Computed values

Crystal & Symmetry & Case & Method & Remark & Result \\
\hline
AlN & - & Mg$_{\mathrm{Al}}$–Mg$_{\mathrm{Al}}$ complex, charge -1, spin 1/2, about Cs symmetry, nucleus: Al with 4 N at 1.85 to 1.90 Å, 2.95 Å from the atom with the most spin & HSE06 & - & ²⁷Al nuclear quadrupole coupling constant (NQCC) -3.97 MHz; asymmetry of the EFG tensor 0.46; net spin within the atom's Voronoi cell -0.004 electrons; p-projected spin magnetization within the atom's PAW sphere -0.001 electrons; d-orbital spin population in the atom's PAW sphere -0.001 electrons \\
sapphire (Al$_2$O$_3$) & - & Cu$_{\mathrm{i}}$–La$_{\mathrm{Al}}$ complex, charge +3, spin 1, about C1 symmetry, nucleus: Al with 6 O at 1.80 to 1.98 Å and 1 Cu at 2.27 Å, 2.27 Å from the atom with the most spin & PBEsol on HSE06 geometries & - & ²⁷Al nuclear quadrupole coupling constant (NQCC) -1.31 MHz; net spin within the atom's Voronoi cell -0.004 electrons \\
ordered Hf$_{0.5}$Zr$_{0.5}$O$_2$ & Pc & Ga$_{\mathrm{Hf}}$–Al$_{\mathrm{Hf}}$ complex, polar orthorhombic phase, Hf and Zr in alternate (001) planes, charge -1, spin 1/2, about C1 symmetry, nucleus: Al with 6 O at 1.85 to 2.04 Å, part of the defect, 1.85 Å from the atom with the most spin & PBEsol on HSE06 geometries & this charge is never the stable one & ²⁷Al nuclear quadrupole coupling constant (NQCC) -6.49 MHz; net spin within the atom's Voronoi cell -0.007 electrons \\
tetragonal ZrSiO$_4$ & I4$_1$/amd & N$_{\mathrm{O}}$–Al$_{\mathrm{Si}}$ complex, charge +3, spin 1/2, about C1 symmetry, nucleus: Al with 4 O at 1.70 to 1.81 Å, part of the defect, 2.94 Å from the atom with the most spin & PBEsol on HSE06 geometries & - & ²⁷Al nuclear quadrupole coupling constant (NQCC) -12.9 MHz; net spin within the atom's Voronoi cell 0.001 electrons \\
cubic Y$_2$O$_3$ & - & H$_{\mathrm{i}}$–Al$_{\mathrm{Y}}$ complex, charge +2, spin 1/2, on the Y site with 6 O at a mean 2.28 Å, about C1 symmetry, nucleus: Al with 4 O at 1.80 to 1.82 Å, part of the defect, 3.09 Å from the atom with the most spin & PBEsol on HSE06 geometries & the sign means little, as η is near 1 & ²⁷Al nuclear quadrupole coupling constant (NQCC) 5.70 MHz \\